DFT results

## silver cadmium iodide (space group P-42m)
optB88-vdW results
Debye temperature from elastic constants: 98.67 K

## Al3 As5 B1 Ga1 (space group R3m), biaxial ε∥ = -0.75%, (0001) plane
r2SCAN results
lowest optical-branch frequency at the BZ center (negative for an imaginary mode): 50.38 1/cm